At the optB88-vdW level, tetragonal Ga₂Fe₂YC [P4/mmm, #123] ((001) plane strained biaxially by -3%) shows an electronic density of states near the Fermi level (within about 0.2 eV) of 0.575 states/eV per atom, a strain energy of 31.86 meV/atom and a mean in-plane stress σ∥ (positive = tensile) of -12.93 GPa. At the HSE06 level, Ti6InBi [P-6m2] shows an electronic density of states near the Fermi level (within about 0.2 eV) of 0.846 states/eV per atom. According to PBEsol, VRuNi2 [P4/mmm] has an electronic density of states near the Fermi level (within about 0.2 eV) of 0.939 states/eV per atom, an average vF of 2.318 10⁵ m/s, a G_VRH of 130.6 GPa, a Young's modulus E in the Hill approximation of 336.3 GPa, a C11 of 371.4 GPa and a C12 of 232.4 GPa. At the MS0 level, monoclinic RhZr₂Ge [P2₁/m, #11] shows an electronic density of states near the Fermi level (within about 0.2 eV) of 0.820 states/eV per atom. At the r2SCAN-L level, trigonal Ti₄Si₂CN [P3̄m1, #164] shows an electronic density of states near the Fermi level (within about 0.2 eV) of 0.414 states/eV per atom. At the PBEsol level, LuZrTi2P2 [I4mm] shows an electronic density of states near the Fermi level (within about 0.2 eV) of 0.721 states/eV per atom, a G_VRH of 85.95 GPa, a Young's modulus E in the Hill approximation of 213.4 GPa, a C11 of 212.8 GPa, a C12 of 119.9 GPa and a C13 of 73.69 GPa. At the BLYP level, tetragonal AuZr₄ [I4/mmm, #139] shows an electronic density of states near the Fermi level (within about 0.2 eV) of 1.000 states/eV per atom. According to HSE06+D3(BJ), trigonal Sn₂S₂SeTe [P3m1, #156] (uniaxial strain ε = -0.5% along [11̄00]) has an electronic density of states near the Fermi level (within about 0.2 eV) of 0.127 states/eV per atom, a strain energy of 0.155 meV/atom and a uniaxial stress (tension positive) of -0.359 GPa. At the PBEsol level, B19 IrMo (uniaxial strain ε = -2% along [001]) shows an electronic density of states near the Fermi level (within about 0.2 eV) of 0.647 states/eV per atom, an average vF of 5.941 10⁵ m/s and a uniaxial stress (tension positive) of -10.97 GPa. According to HSE06, Ru2AlP [P4/mmm] has an electronic density of states near the Fermi level (within about 0.2 eV) of 0.118 states/eV per atom. At the HSE06 level, cubic TlNiRhCd [F4̄3m, #216] shows an electronic density of states near the Fermi level (within about 0.2 eV) of 0.491 states/eV per atom, an average vF of 5.599 10⁵ m/s, a C11 of 104.0 GPa, a C12 of 154.0 GPa and a C44 of 67.89 GPa. At the HSE06 level, tetragonal Y₄SiGeS₂ [I4̄m2, #119] (remark: doubtful: the average over energy may be far from the value at the Fermi level itself, and can even change the other way) shows an electronic density of states near the Fermi level (within about 0.2 eV) of 0.115 states/eV per atom. According to PBEsol, orthorhombic Al₅Ir [Pmmm, #47] has an electronic density of states near the Fermi level (within about 0.2 eV) of 0.365 states/eV per atom. According to HSE06, hexagonal Pt₃BaSi₂ [P6/mmm, #191] (with the lattice vectors of BaPt₃Ge₂) (remark: doubtful) has an electronic density of states near the Fermi level (within about 0.2 eV) of 0.545 states/eV per atom. At the TM level, hexagonal CuMgP [P6̄2m, #189] shows an electronic density of states near the Fermi level (within about 0.2 eV) of 0.034 states/eV per atom. At the PBEsol level, orthorhombic Al₄PNSb₂ [Amm2, #38] shows an electronic density of states near the Fermi level (within about 0.2 eV) of 0.275 states/eV per atom. According to PBEsol, tetragonal PdLaSi [I4₁md, #109] (uniaxial strain ε = +1.5% along [110]) has an electronic density of states near the Fermi level (within about 0.2 eV) of 0.630 states/eV per atom, a strain energy of 1.308 meV/atom and a uniaxial stress (tension positive) of 1.311 GPa. According to rSCAN, cubic PtPdSb [F4̄3m, #216] has an electronic density of states near the Fermi level (within about 0.2 eV) of 0.564 states/eV per atom and an average vF of 7.617 10⁵ m/s. At the HSE06 level, hexagonal PdLaP [P6̄m2, #187] shows an electronic density of states near the Fermi level (within about 0.2 eV) of 0.221 states/eV per atom and an average vF of 3.466 10⁵ m/s. According to PBEsol, hexagonal ScS [P6̄m2, #187] has an electronic density of states near the Fermi level (within about 0.2 eV) of 1.331 states/eV per atom, an average vF of 2.244 10⁵ m/s, an unscreened plasma energy averaged over polarisation directions of 3.932 eV, a Drude plasma frequency for light polarized in the basal plane of 4.113 eV, a Drude plasma energy ħω_p along the c axis of 3.543 eV and an orientation-averaged ρλ product of 9.195 10⁻¹⁶ Ω m². At the LDA level, tetragonal Ga₂MoTi₃ [P4/mmm, #123] shows an electronic density of states near the Fermi level (within about 0.2 eV) of 0.578 states/eV per atom. At the LAK level, TaCuAl [Imma] shows an electronic density of states near the Fermi level (within about 0.2 eV) of 0.476 states/eV per atom. At the rMS-RPBEl level, rhombohedral Ga₃InBSb₅ [R3m, #160] shows an electronic density of states near the Fermi level (within about 0.2 eV) of 0.056 states/eV per atom. At the optB88-vdW level, tetragonal In₂ZnAg₃ [P4/mmm, #123] shows an electronic density of states near the Fermi level (within about 0.2 eV) of 0.283 states/eV per atom.